Compound  Symmetry  Theory  Total magnetic moment per atom [μB/atom]
SnRhFe$_{2}$  F$\bar{4}$3m, no. 216  DFT-PBE  1.30